First-principles data

We ran r²SCAN+U, at 300 K with vibrations on YMoO3 in Pnma and found that its r2SCAN+U volume at 300 K including vibrational effects is 12.49 Å^3/atom.